DFT results

We ran DFT (r2SCAN) on an As$_{O}$ center in B-tantalum pentoxide (8f Wyckoff site, 2 Ta neighbours, mean distance 1.92 Å) and found that its distance from the As atom to its nearest neighbour, O (charge +7) is 1.79 Å and its displacement of the As atom from the lattice site (charge +7) is 2.11 Å.